the gas-phase abstraction Nb(N(CH3)2)5 + H → Nb(CH3NCH2)(N(CH3)2)4 + H2 by r2SCAN-D4//ωB97X-D3(BJ) (remark: the same calculation in ωB97M-V missed its lab check on transition metals' reaction enthalpies) => reaction enthalpy at 298 K -92.2 kJ/mol
gas-phase reaction Nb(CH3O)F4 + CH3OH → Nb(CH3O)2F3 + HF by ωB97M-V//ωB97X-D3(BJ) (remark: this method missed its lab check on transition metals' reaction enthalpies) => reaction enthalpy at 298 K 15.8 kJ/mol, Gibbs energy of reaction at 100 °C and 1 bar 24.5 kJ/mol, Gibbs energy of reaction at 200 °C and 1 bar 27.0 kJ/mol, Gibbs energy of reaction at 300 °C and 1 bar 29.3 kJ/mol, Gibbs energy of reaction at 400 °C and 1 bar 31.6 kJ/mol
the gas-phase oxidative addition Rh(MeCp) + CH3OH → RhH(CH3O)(MeCp) by PBE0-D3(BJ)//ωB97X-D3(BJ) (remark: the same calculation in ωB97M-V missed its lab check on transition metals' reaction enthalpies) => reaction enthalpy at 298 K -112.1 kJ/mol
the gas-phase protolysis Pt(MeCp)(CH3)I2 + HI → Pt(MeCp)I3 + CH4 by PW6B95-D3(BJ)//ωB97X-D3(BJ) (remark: the same calculation in ωB97M-V missed its lab check on transition metals' reaction enthalpies) => reaction enthalpy at 298 K -93.9 kJ/mol
the gas-phase protolysis Pt(MeCp)(CH3)3 + CH3CH2OH → Pt(CH3CH2O)(MeCp)(CH3)2 + CH4 by PBE0-D3(BJ)//ωB97X-D3(BJ) (remark: the same calculation in ωB97M-V missed its lab check on transition metals' reaction enthalpies) => reaction enthalpy at 298 K 22.8 kJ/mol
the gas-phase ligand exchange TaI5 + SiH(CH3)3 → TaHI4 + SiI(CH3)3 by PBE0-D3(BJ)//ωB97X-D3(BJ) (remark: not checked against measurements) => reaction enthalpy at 298 K -3.5 kJ/mol
O-transfer channel of the gas-phase RhCl(PF3)2 + N2O reaction leading to RhOCl(PF3)2 + N2 by PW6B95-D3(BJ)//ωB97X-D3(BJ) (remark: the same calculation in ωB97M-V missed its lab check on transition metals' reaction enthalpies; a species has a lower, rearranged form) => reaction enthalpy at 298 K -51.5 kJ/mol
Ir(cod)Cp(g) + CH3OH(g) → Ir(CH3O)(cod)(g) + CpH(g), cod: 1,5-cyclooctadiene by PW6B95-D3(BJ)//ωB97X-D3(BJ) (remark: the same calculation in ωB97M-V missed its lab check on transition metals' reaction enthalpies) => reaction enthalpy at 298 K 185.6 kJ/mol
gas-phase oxidative addition Ru(CH3)Cp(CO) + CH3OH → RuH(CH3O)(CH3)Cp(CO) by PBE0-D3(BJ)//ωB97X-D3(BJ) (remark: the same calculation in ωB97M-V missed its lab check on transition metals' reaction enthalpies; the path may end in a higher isomer of the product) => reaction enthalpy at 298 K 2.0 kJ/mol
reaction MoI4(g) + Si2H6(g) → Mo(SiH3)I3(g) + SiH3I(g) by PBE0-D3(BJ)//ωB97X-D3(BJ) (remark: not checked against measurements) => reaction enthalpy at 298 K 27.9 kJ/mol
bimolecular gas-phase exchange TiH3F + BH3 → TiH4 + BH2F by CCSD(T)//ωB97X-D3(BJ) (remark: not checked against measurements) => reaction enthalpy at 298 K 99.4 kJ/mol